Simulation summary

praseodymium palladium silicide (PrPd2Si2) (space group I4/mmm, no. 139) by r2SCAN meta-GGA (remark: 4f moments left out) -> net moment 0.00 μB/atom